DFT results

formula	case	functional	remark	distance from the Sn atom to its nearest neighbour, O (charge +2) [Å]	displacement of the Sn atom from the lattice site (charge +2) [Å]
rutile GeO2	Ge-site Sn	DD-RSH-CAM	this charge state isn't settled	1.90	0.33